a cluster of 6 Co atoms on a single layer of 1T-PtSe2 (lowest flat-lying form) was studied in r2SCAN+rVV10 (remark: the flat form isn't level), where its shortest Co-Co distance within the cluster equals 2.26 Å, its shortest distance to a surface Se atom equals 2.37 Å, its net Bader charge on the cluster equals 1.57 e, its net Hirshfeld spin moment on the cluster equals 12.7 μB and its adhesion energy against the free cluster frozen in this shape (positive if bound) equals 5.81 eV.